Computed values

compound	functional	remark	result
Co3Sc on amorphous ZrO2	r²SCAN	a learned potential made the glass; this method failed a lab check: effective work function on HfO₂	eWF 3.794 eV
Au(111) on a Sr-ended SrZrO3(010) substrate	r²SCAN+rVV10	-	equilibrium interfacial distance d0 2.70 Å